- Ca2LaScCu2Se6 (P-1, triclinic), 2/2 superlattice: r2SCAN meta-GGA ΔHf -1.7 eV/atom